Relaxed structures from a DFT study of the reaction O-H* + O-Ti(C5H5)(NMe2)2* → (O)2Ti(C5H5)(NMe2)* + HNMe2 (later ligand exchange; following O-H* + TiCp(NMe2)3 → O-Ti(C5H5)(NMe2)2* + HNMe2; the grafted Ti is bonded to one O of the surface) on amorphous SiO2 with 4.1 OH per nm²

They can include metastable forms, forms that only their symmetry keeps from distorting, and reference structures, such as a clean host or a free molecule. Many lattices were held, and may come from another functional. Learned potentials proposed many of the starting structures, and made any amorphous part.

A slab (9 C, 28 H, 2 N, 60 O, 29 Si and 1 Ti atoms), relaxed in r2SCAN+rVV10 with the first 34 atoms held:
129
Lattice="12.0481 0 0 -0.1842 12.0409 0 0 0 27.5" pbc="T T F"
H 6.495 8.504 6
H 1.397 2.37 6.221
H 5.891 4.253 6.189
H 11.44 11.547 6.235
O 0.269 11.591 6.618
O 0.771 2.226 6.933
O 8.161 3.645 7.092
H 10.633 4.226 7.212
Si 6.606 3.958 7.436
Si 6.571 8.685 7.449
Si 0.771 0.764 7.654
O 7.192 10.182 7.743
H 2.94 4.14 7.884
Si 9.444 3.98 8.027
O 5.941 2.668 8.148
O 7.549 7.546 8.092
O 5.076 8.57 8.086
O 2.237 0.405 8.21
O 6.488 5.182 8.481
O 9.145 0.083 8.704
O 11.695 0.874 8.784
O 9.067 5.368 8.81
O 3.884 10.753 8.875
O 9.703 2.679 8.951
Si 7.654 6.183 8.968
Si 7.948 10.878 9
Si 3.326 0.06 9.347
Si 10.2 1.178 9.301
Si 4.285 9.267 9.312
O 8.806 9.659 9.647
O 2.968 8.441 9.835
O 6.863 11.426 10.101
O 5.329 9.28 10.562
O 2.308 11.819 10.685
Si 3.02 4.293 9.33
O 3.002 5.889 9.467
O 4.47 1.167 9.663
Si 5.368 2.516 9.669
O 4.394 3.755 9.991
O 1.821 3.573 10.155
O 7.311 6.413 10.536
Si 2.845 7.02 10.578
O 6.534 2.621 10.805
O 10.363 1.094 10.901
Si 9.19 9.468 11.219
O 1.407 6.787 11.294
O 11.741 3.283 11.546
O 10.679 9.975 11.519
O 4.131 7.031 11.584
O 9.056 3.19 11.748
Si 1.309 3.304 11.671
O 8.994 7.952 11.706
Si 7.112 11.499 11.703
Si 10.462 2.37 11.903
Si 4.958 8.405 11.91
O 7.986 0.865 12.027
Si 7.628 2.439 11.995
Si 7.647 7.081 11.963
Si 2.002 0.271 12.142
O 8.169 10.358 12.105
O 1.946 1.904 12.231
O 0.328 11.767 12.371
O 6.403 8.006 12.485
O 1.715 4.563 12.644
O 5.856 11.364 12.718
Si 1.182 6.107 12.759
Si 11.43 10.554 12.826
O 3.977 9.26 12.863
O 7.896 6.057 13.18
O 2.748 11.61 13.278
O 10.726 1.836 13.397
O 11.719 6.121 13.35
O 0.237 9.304 13.393
O 7.162 2.779 13.503
O 1.977 7.155 13.73
O 10.375 11.211 13.895
Si 3.366 10.271 13.968
H 5.414 5.482 14.288
Si 1.171 8.422 14.392
Si 5.941 11.355 14.369
Si 10.329 0.691 14.464
H 8.044 10.638 14.621
Si 8.202 6.523 14.731
O 9.694 7.199 14.694
O 8.769 0.93 14.806
Si 11.166 6.563 14.84
O 6.232 0.811 14.932
Si 7.446 1.903 14.877
H 4.942 2.915 14.897
O 2.298 9.468 14.903
O 7.148 10.372 14.866
O 4.575 10.72 14.934
H 7.17 8.583 14.968
C 5.095 5.106 15.251
O 7.16 7.653 15.265
O 0.146 7.704 15.433
C 4.857 3.752 15.573
O 8.15 5.291 15.74
O 11.283 0.8 15.769
O 11.097 5.279 15.833
H 10.183 4.954 15.922
H 11.438 1.68 16.123
O 7.476 2.829 16.147
C 4.864 5.874 16.412
H 4.978 6.946 16.475
C 4.502 3.675 16.935
Ti 6.757 4.467 16.866
H 7.185 7.194 17.176
H 4.295 2.765 17.479
C 4.503 4.99 17.455
H 9.336 6.252 17.645
H 8.994 3.75 18.03
N 7.267 6.544 17.962
C 8.66 6.582 18.432
H 4.28 5.268 18.474
N 6.964 3.744 18.632
H 8.418 2.212 18.672
H 5.391 7.203 18.673
H 8.945 7.596 18.74
C 8.339 3.304 18.787
C 6.391 6.993 19.048
H 8.762 5.92 19.293
H 6.779 7.904 19.522
H 5.105 3.556 19.591
H 6.134 2.113 19.678
C 6.136 3.216 19.685
H 8.738 3.584 19.774
H 6.329 6.206 19.803
H 6.507 3.527 20.675

A slab (7 C, 21 H, 1 N, 60 O, 29 Si and 1 Ti atoms), relaxed in r2SCAN+rVV10 with the first 34 atoms held:
119
Lattice="12.0481 0 0 -0.1842 12.0409 0 0 0 27.5" pbc="T T F"
H 6.495 8.504 6
H 1.397 2.37 6.221
H 5.891 4.253 6.189
H 11.44 11.547 6.235
O 0.269 11.591 6.618
O 0.771 2.226 6.933
O 8.161 3.645 7.092
H 10.633 4.226 7.212
Si 6.606 3.958 7.436
Si 6.571 8.685 7.449
Si 0.771 0.764 7.654
O 7.192 10.182 7.743
H 2.94 4.14 7.884
Si 9.444 3.98 8.027
O 5.941 2.668 8.148
O 7.549 7.546 8.092
O 5.076 8.57 8.086
O 2.237 0.405 8.21
O 6.488 5.182 8.481
O 9.145 0.083 8.704
O 11.695 0.874 8.784
O 9.067 5.368 8.81
O 3.884 10.753 8.875
O 9.703 2.679 8.951
Si 7.654 6.183 8.968
Si 7.948 10.878 9
Si 3.326 0.06 9.347
Si 10.2 1.178 9.301
Si 4.285 9.267 9.312
O 8.806 9.659 9.647
O 2.968 8.441 9.835
O 6.863 11.426 10.101
O 5.329 9.28 10.562
O 2.308 11.819 10.685
Si 3.016 4.294 9.331
O 2.998 5.89 9.461
O 4.47 1.167 9.661
Si 5.367 2.517 9.672
O 4.391 3.755 9.989
O 1.817 3.577 10.158
O 7.315 6.415 10.536
Si 2.847 7.019 10.576
O 6.525 2.617 10.822
O 10.347 1.089 10.902
Si 9.206 9.472 11.213
O 1.41 6.786 11.293
O 11.735 3.271 11.547
O 10.693 9.987 11.508
O 4.14 7.021 11.572
Si 1.304 3.304 11.674
O 9.004 7.957 11.696
Si 7.11 11.483 11.702
O 9.043 3.18 11.753
Si 10.452 2.364 11.907
Si 4.959 8.399 11.906
Si 7.617 2.432 12.013
Si 7.656 7.09 11.959
Si 2.013 0.272 12.148
O 7.956 0.855 12.062
O 8.189 10.363 12.103
O 1.951 1.907 12.229
O 0.337 11.774 12.388
O 6.408 8.01 12.483
O 1.701 4.566 12.649
O 5.854 11.294 12.702
Si 1.179 6.116 12.762
O 3.956 9.243 12.846
Si 11.431 10.56 12.828
O 7.931 6.077 13.179
O 2.772 11.613 13.273
O 10.705 1.832 13.402
O 11.719 6.143 13.361
O 0.232 9.305 13.388
O 7.174 2.773 13.536
O 1.981 7.162 13.729
O 10.358 11.215 13.885
Si 3.371 10.262 13.96
Si 1.176 8.434 14.389
Si 5.954 11.277 14.351
Si 10.324 0.69 14.477
H 5.982 4.482 14.544
H 8.051 10.486 14.496
H 4.989 5.944 14.611
Si 8.241 6.556 14.723
O 9.715 7.265 14.692
O 7.169 10.31 14.849
O 6.224 0.739 14.889
O 8.778 0.962 14.866
Si 7.401 1.847 14.883
H 4.26 4.347 14.93
Si 11.176 6.601 14.854
O 2.293 9.483 14.897
O 4.59 10.657 14.93
C 5.159 4.963 15.077
H 7.12 8.512 15.097
O 7.143 7.566 15.329
O 0.166 7.728 15.446
O 8.314 5.251 15.657
O 11.311 0.785 15.756
O 11.114 5.329 15.856
H 10.193 5.025 15.963
H 11.485 1.656 16.121
O 7.284 2.733 16.194
N 5.446 5.129 16.5
H 4.357 6.904 16.741
Ti 7.154 4.445 16.894
H 3.411 5.416 16.93
C 4.387 5.878 17.137
H 4.522 5.926 18.216
H 9.106 6.34 18.239
H 9.67 3.721 18.382
C 8.722 4.18 18.63
C 8.426 5.563 18.561
C 7.069 5.737 18.899
H 6.537 6.677 18.897
C 7.548 3.5 19.032
H 7.438 2.429 19.127
C 6.525 4.458 19.191
H 5.499 4.245 19.457

A slab (7 C, 21 H, 1 N, 60 O, 29 Si and 1 Ti atoms), relaxed in r2SCAN+rVV10 with the first 34 atoms held:
119
Lattice="12.0481 0 0 -0.1842 12.0409 0 0 0 27.5" pbc="T T F"
H 6.495 8.504 6
H 1.397 2.37 6.221
H 5.891 4.253 6.189
H 11.44 11.547 6.235
O 0.269 11.591 6.618
O 0.771 2.226 6.933
O 8.161 3.645 7.092
H 10.633 4.226 7.212
Si 6.606 3.958 7.436
Si 6.571 8.685 7.449
Si 0.771 0.764 7.654
O 7.192 10.182 7.743
H 2.94 4.14 7.884
Si 9.444 3.98 8.027
O 5.941 2.668 8.148
O 7.549 7.546 8.092
O 5.076 8.57 8.086
O 2.237 0.405 8.21
O 6.488 5.182 8.481
O 9.145 0.083 8.704
O 11.695 0.874 8.784
O 9.067 5.368 8.81
O 3.884 10.753 8.875
O 9.703 2.679 8.951
Si 7.654 6.183 8.968
Si 7.948 10.878 9
Si 3.326 0.06 9.347
Si 10.2 1.178 9.301
Si 4.285 9.267 9.312
O 8.806 9.659 9.647
O 2.968 8.441 9.835
O 6.863 11.426 10.101
O 5.329 9.28 10.562
O 2.308 11.819 10.685
Si 3.016 4.294 9.331
O 2.999 5.89 9.46
O 4.471 1.166 9.661
Si 5.367 2.517 9.672
O 4.391 3.755 9.989
O 1.816 3.578 10.157
O 7.315 6.415 10.536
Si 2.848 7.019 10.576
O 6.524 2.618 10.824
O 10.347 1.089 10.902
Si 9.205 9.472 11.213
O 1.412 6.786 11.294
O 11.734 3.271 11.546
O 10.694 9.985 11.507
O 4.14 7.022 11.573
Si 1.303 3.305 11.673
O 9.004 7.957 11.696
Si 7.111 11.484 11.702
O 9.043 3.18 11.756
Si 10.452 2.364 11.907
Si 4.959 8.4 11.907
Si 7.616 2.433 12.016
Si 7.655 7.089 11.959
Si 2.012 0.273 12.147
O 7.956 0.856 12.061
O 8.19 10.363 12.102
O 1.949 1.907 12.228
O 0.337 11.772 12.386
O 6.408 8.009 12.484
O 1.701 4.565 12.649
O 5.856 11.295 12.705
Si 1.182 6.115 12.762
O 3.957 9.244 12.846
Si 11.433 10.557 12.825
O 7.931 6.076 13.178
O 2.772 11.615 13.273
O 10.709 1.83 13.401
O 11.722 6.144 13.361
O 0.237 9.302 13.383
O 7.174 2.772 13.54
O 1.985 7.16 13.731
O 10.362 11.21 13.884
Si 3.371 10.264 13.959
Si 1.179 8.434 14.388
Si 5.955 11.277 14.354
Si 10.329 0.685 14.474
H 8.052 10.488 14.507
H 5.965 4.478 14.622
H 4.996 5.955 14.727
Si 8.247 6.552 14.722
O 9.718 7.266 14.689
O 6.227 0.738 14.895
O 8.782 0.953 14.86
Si 7.408 1.842 14.885
Si 11.181 6.603 14.853
O 2.294 9.485 14.896
O 7.167 10.306 14.851
O 4.59 10.659 14.931
H 4.257 4.367 15.067
H 7.123 8.502 15.103
C 5.168 4.97 15.185
O 7.148 7.557 15.335
O 0.169 7.731 15.445
O 8.333 5.243 15.65
O 11.314 0.783 15.754
O 11.122 5.333 15.858
H 10.202 5.023 15.957
H 11.507 1.656 16.102
O 7.306 2.724 16.199
N 5.507 5.126 16.598
Ti 7.223 4.428 16.923
H 4.445 6.909 16.895
H 3.492 5.429 17.105
C 4.48 5.879 17.28
H 9.249 6.3 18.214
H 9.8 3.677 18.302
H 4.653 5.916 18.354
C 8.865 4.138 18.59
C 8.576 5.523 18.551
C 7.235 5.7 18.944
C 7.704 3.459 19.029
H 6.708 6.643 18.974
H 7.592 2.387 19.114
C 6.694 4.42 19.24
H 5.678 4.21 19.543

A slab (7 C, 21 H, 1 N, 60 O, 29 Si and 1 Ti atoms), relaxed in r2SCAN+rVV10 with the first 34 atoms held:
119
Lattice="12.0481 0 0 -0.1842 12.0409 0 0 0 27.5" pbc="T T F"
H 6.495 8.504 6
H 1.397 2.37 6.221
H 5.891 4.253 6.189
H 11.44 11.547 6.235
O 0.269 11.591 6.618
O 0.771 2.226 6.933
O 8.161 3.645 7.092
H 10.633 4.226 7.212
Si 6.606 3.958 7.436
Si 6.571 8.685 7.449
Si 0.771 0.764 7.654
O 7.192 10.182 7.743
H 2.94 4.14 7.884
Si 9.444 3.98 8.027
O 5.941 2.668 8.148
O 7.549 7.546 8.092
O 5.076 8.57 8.086
O 2.237 0.405 8.21
O 6.488 5.182 8.481
O 9.145 0.083 8.704
O 11.695 0.874 8.784
O 9.067 5.368 8.81
O 3.884 10.753 8.875
O 9.703 2.679 8.951
Si 7.654 6.183 8.968
Si 7.948 10.878 9
Si 3.326 0.06 9.347
Si 10.2 1.178 9.301
Si 4.285 9.267 9.312
O 8.806 9.659 9.647
O 2.968 8.441 9.835
O 6.863 11.426 10.101
O 5.329 9.28 10.562
O 2.308 11.819 10.685
Si 3.015 4.293 9.331
O 2.998 5.889 9.461
O 4.471 1.166 9.661
Si 5.367 2.517 9.672
O 4.391 3.754 9.989
O 1.816 3.577 10.158
O 7.314 6.417 10.535
Si 2.847 7.019 10.576
O 6.524 2.617 10.824
O 10.347 1.088 10.903
Si 9.206 9.472 11.213
O 1.41 6.787 11.294
O 10.694 9.987 11.508
O 11.735 3.269 11.55
O 4.141 7.021 11.572
Si 1.304 3.303 11.675
O 9.005 7.957 11.695
Si 7.11 11.483 11.702
O 9.043 3.179 11.755
Si 10.452 2.362 11.909
Si 4.959 8.399 11.906
Si 7.617 2.431 12.014
Si 7.655 7.091 11.957
Si 2.013 0.272 12.148
O 7.956 0.854 12.061
O 8.19 10.362 12.103
O 1.953 1.907 12.23
O 0.338 11.774 12.389
O 6.408 8.01 12.483
O 1.702 4.565 12.648
O 5.855 11.292 12.703
Si 1.179 6.114 12.761
O 3.956 9.242 12.846
Si 11.432 10.559 12.827
O 7.932 6.075 13.173
O 2.772 11.612 13.273
O 10.705 1.829 13.403
O 11.719 6.142 13.36
O 0.235 9.304 13.385
O 7.175 2.77 13.538
O 1.982 7.16 13.73
O 10.36 11.212 13.885
Si 3.371 10.261 13.96
Si 1.177 8.433 14.388
Si 5.955 11.274 14.352
Si 10.325 0.686 14.478
H 5.986 4.466 14.517
H 8.051 10.48 14.491
H 4.99 5.927 14.569
Si 8.243 6.552 14.717
O 9.715 7.263 14.689
O 7.169 10.306 14.848
O 6.225 0.736 14.891
O 8.779 0.96 14.868
Si 7.402 1.844 14.886
H 4.264 4.332 14.902
Si 11.177 6.6 14.852
O 2.293 9.482 14.897
O 4.591 10.656 14.931
C 5.161 4.95 15.044
H 7.123 8.505 15.096
O 7.145 7.559 15.327
O 0.166 7.728 15.444
O 8.318 5.241 15.642
O 11.31 0.78 15.758
O 11.115 5.33 15.857
H 10.196 5.021 15.958
H 11.471 1.648 16.135
O 7.285 2.73 16.197
N 5.444 5.129 16.468
H 4.381 6.922 16.698
Ti 7.151 4.449 16.881
H 3.409 5.449 16.867
C 4.389 5.894 17.09
H 4.506 5.938 18.172
H 9.105 6.365 18.199
H 9.665 3.748 18.382
C 8.424 5.594 18.532
C 8.718 4.212 18.622
H 6.537 6.716 18.845
C 7.067 5.775 18.864
C 7.542 3.54 19.032
H 7.431 2.471 19.144
C 6.52 4.501 19.174
H 5.494 4.294 19.442

A slab (7 C, 21 H, 1 N, 60 O, 29 Si and 1 Ti atoms), relaxed in r2SCAN+rVV10 with the first 34 atoms held:
119
Lattice="12.0481 0 0 -0.1842 12.0409 0 0 0 27.5" pbc="T T F"
H 6.495 8.504 6
H 1.397 2.37 6.221
H 5.891 4.253 6.189
H 11.44 11.547 6.236
O 0.269 11.59 6.618
O 0.771 2.226 6.933
O 8.161 3.645 7.092
H 10.634 4.226 7.212
Si 6.606 3.958 7.436
Si 6.571 8.685 7.449
Si 0.771 0.764 7.654
O 7.192 10.182 7.744
H 2.94 4.14 7.884
Si 9.444 3.98 8.027
O 5.941 2.668 8.148
O 7.549 7.546 8.092
O 5.076 8.57 8.086
O 2.237 0.405 8.21
O 6.488 5.182 8.481
O 9.145 0.083 8.704
O 11.695 0.874 8.784
O 9.067 5.368 8.81
O 3.884 10.753 8.875
O 9.703 2.679 8.951
Si 7.654 6.183 8.968
Si 7.948 10.878 9
Si 3.326 0.06 9.346
Si 10.2 1.178 9.301
Si 4.285 9.267 9.312
O 8.806 9.659 9.647
O 2.968 8.441 9.835
O 6.863 11.426 10.101
O 5.329 9.28 10.562
O 2.308 11.819 10.685
Si 3.016 4.294 9.331
O 3 5.89 9.46
O 4.471 1.166 9.662
Si 5.366 2.517 9.672
O 4.389 3.754 9.99
O 1.816 3.579 10.158
O 7.317 6.414 10.536
Si 2.848 7.019 10.575
O 6.524 2.618 10.822
O 10.348 1.09 10.903
Si 9.205 9.473 11.214
O 1.41 6.785 11.291
O 11.736 3.272 11.549
O 10.693 9.988 11.511
O 4.14 7.02 11.572
Si 1.305 3.305 11.675
O 9.004 7.957 11.697
Si 7.11 11.483 11.702
O 9.043 3.181 11.752
Si 10.453 2.365 11.907
Si 4.959 8.398 11.906
Si 7.617 2.433 12.011
Si 7.657 7.089 11.96
Si 2.013 0.272 12.147
O 7.956 0.856 12.06
O 8.189 10.363 12.102
O 1.953 1.908 12.23
O 0.337 11.775 12.39
O 6.408 8.007 12.484
O 1.703 4.566 12.649
O 5.854 11.294 12.703
Si 1.18 6.115 12.76
O 3.957 9.242 12.846
Si 11.431 10.561 12.83
O 7.934 6.077 13.179
O 2.77 11.611 13.273
O 10.704 1.834 13.402
O 11.721 6.143 13.36
O 0.235 9.308 13.39
O 7.175 2.774 13.534
O 1.983 7.163 13.726
O 10.361 11.216 13.889
Si 3.372 10.261 13.96
Si 1.179 8.434 14.389
Si 5.954 11.279 14.351
Si 10.324 0.692 14.477
H 5.97 4.453 14.538
H 8.056 10.503 14.517
H 4.999 5.931 14.591
Si 8.246 6.556 14.724
O 9.72 7.265 14.693
O 6.222 0.742 14.888
O 8.777 0.96 14.863
Si 7.401 1.847 14.881
H 4.249 4.352 14.945
Si 11.181 6.6 14.853
O 2.297 9.48 14.899
O 7.169 10.313 14.851
O 4.592 10.658 14.93
C 5.159 4.956 15.071
H 7.127 8.512 15.092
O 7.149 7.567 15.329
O 0.171 7.726 15.445
O 8.323 5.25 15.656
O 11.306 0.794 15.76
O 11.121 5.327 15.855
H 10.201 5.022 15.963
H 11.484 1.669 16.114
O 7.287 2.733 16.192
N 5.461 5.141 16.49
H 4.392 6.934 16.682
Ti 7.164 4.445 16.893
H 3.438 5.463 16.949
C 4.422 5.924 17.117
H 4.578 6.015 18.19
H 9.216 6.24 18.243
H 9.627 3.594 18.412
C 8.705 4.11 18.646
C 8.489 5.506 18.56
C 7.139 5.759 18.88
H 6.658 6.726 18.858
C 7.49 3.501 19.041
H 7.319 2.439 19.143
C 6.52 4.516 19.179
H 5.482 4.363 19.437

A slab (7 C, 21 H, 1 N, 60 O, 29 Si and 1 Ti atoms), relaxed in r2SCAN+rVV10 with the first 34 atoms held:
119
Lattice="12.0481 0 0 -0.1842 12.0409 0 0 0 27.5" pbc="T T F"
H 6.495 8.504 6
H 1.397 2.37 6.221
H 5.891 4.253 6.189
H 11.44 11.547 6.235
O 0.269 11.591 6.618
O 0.771 2.226 6.933
O 8.161 3.645 7.092
H 10.633 4.226 7.212
Si 6.606 3.958 7.436
Si 6.571 8.685 7.449
Si 0.771 0.764 7.654
O 7.192 10.182 7.743
H 2.94 4.14 7.884
Si 9.444 3.98 8.027
O 5.941 2.668 8.148
O 7.549 7.546 8.092
O 5.076 8.57 8.086
O 2.237 0.405 8.21
O 6.488 5.182 8.481
O 9.145 0.083 8.704
O 11.695 0.874 8.784
O 9.067 5.368 8.81
O 3.884 10.753 8.875
O 9.703 2.679 8.951
Si 7.654 6.183 8.968
Si 7.948 10.878 9
Si 3.326 0.06 9.347
Si 10.2 1.178 9.301
Si 4.285 9.267 9.312
O 8.806 9.659 9.647
O 2.968 8.441 9.835
O 6.863 11.426 10.101
O 5.329 9.28 10.562
O 2.308 11.819 10.685
Si 3.012 4.294 9.33
O 2.991 5.89 9.466
O 4.471 1.168 9.664
Si 5.366 2.52 9.672
O 4.388 3.757 9.988
O 1.814 3.572 10.154
O 7.321 6.406 10.541
Si 2.842 7.021 10.579
O 6.522 2.637 10.824
O 10.355 1.091 10.901
Si 9.198 9.469 11.216
O 1.407 6.788 11.3
O 10.693 9.968 11.5
O 11.738 3.275 11.553
O 4.132 7.027 11.578
Si 1.307 3.303 11.672
O 8.997 7.954 11.705
Si 7.114 11.493 11.703
O 9.055 3.189 11.752
Si 10.459 2.364 11.906
Si 4.958 8.402 11.907
O 7.968 0.869 12.025
Si 7.626 2.443 12.003
Si 7.651 7.083 11.968
Si 2.009 0.273 12.143
O 8.188 10.368 12.103
O 1.95 1.906 12.231
O 0.336 11.765 12.363
O 6.405 8.01 12.476
O 1.713 4.561 12.644
O 5.86 11.345 12.719
Si 1.186 6.107 12.766
Si 11.458 10.531 12.805
O 3.973 9.257 12.856
O 7.91 6.083 13.205
O 0.277 9.281 13.344
O 2.758 11.615 13.276
O 10.714 1.819 13.398
O 11.726 6.127 13.366
O 7.199 2.768 13.537
O 1.995 7.143 13.738
O 10.417 11.174 13.894
Si 3.366 10.269 13.963
Si 1.19 8.42 14.383
Si 5.935 11.333 14.368
Si 10.349 0.65 14.45
H 4.969 4.044 14.593
Si 8.204 6.606 14.744
O 9.71 7.238 14.71
H 8.046 10.692 14.701
O 8.769 0.826 14.757
O 6.215 0.796 14.926
Si 7.472 1.82 14.858
Si 11.175 6.589 14.852
O 2.299 9.476 14.899
O 7.151 10.378 14.882
O 4.572 10.705 14.936
H 7.186 8.653 15.017
O 7.158 7.709 15.262
O 0.159 7.731 15.43
C 4.952 4.31 15.643
H 5.288 6.516 15.604
O 11.275 0.797 15.768
O 11.119 5.311 15.849
O 8.151 5.362 15.758
H 11.457 1.685 16.085
H 10.205 5.082 16.081
O 7.589 2.682 16.185
C 5.121 5.612 16.17
H 4.718 2.337 16.647
C 4.812 3.411 16.727
Ti 7.008 4.326 16.82
H 9.431 3.67 17.517
C 5.108 5.516 17.578
C 4.914 4.152 17.923
H 5.246 6.341 18.263
C 9.169 4.084 18.495
N 7.761 4.462 18.548
H 9.822 4.945 18.694
H 4.88 3.743 18.922
H 9.387 3.303 19.236
C 7.386 4.862 19.882
H 6.352 5.2 19.919
H 8.025 5.684 20.236
H 7.504 4.029 20.591
